DFT results

Crystal & Symmetry & System & Functional & Remark & Result \\
\hline
L12 Ag₃Au & - & cell parameters taken from Ag₃In & GGA-PBE & - & density of states within about 0.2 eV of the Fermi energy 0.265 states/eV per atom; ⟨v_F⟩ 10.76 10⁵ m/s; arithmetic mean of the Voigt and Reuss shear moduli 20.99 GPa; E_VRH 57.14 GPa; elastic tensor component C11 85.56 GPa; elastic tensor component C12 59.81 GPa \\
cubic ZnTiIr₂ & Fm-3m & -2.4% biaxial strain parallel to (111), zero out-of-plane strain & GGA-PBE & doubtful & density of states within about 0.2 eV of the Fermi energy 0.094 states/eV per atom \\